First-principles data

At the PBEsol level, Co3Si2 (space group R-3m) shows a density of states within about 0.2 eV of the Fermi level of 0.985 states/eV per atom, a spin polarisation near the Fermi level of -31.23 % and a largest spin moment on one atom of 0.223 μB.
According to PBEsol, Nb3Hf3GeSi2 (space group P-62m) (on the lattice of Zr3Hf3GeSi2) has a density of states within about 0.2 eV of the Fermi level of 0.529 states/eV per atom.
According to r2SCAN, Zr2GaB (space group R-3m) (+1% biaxial strain in the (11-20) plane) has a density of states within about 0.2 eV of the Fermi level of 0.452 states/eV per atom, a mean Fermi velocity of 4.786 10⁵ m/s, an energy relative to the unstrained cell of 2.361 meV/atom and a mean in-plane stress, positive in tension of 2.101 GPa.
At the GW (G0W0 from PBE) level, Fe (space group Fm-3m) (+1.5% uniaxial strain along [111], other dimensions held) (remark: doubtful: the k-mesh, or the interpolation on it, may be too coarse) shows a density of states within about 0.2 eV of the Fermi level of 1.597 states/eV per atom.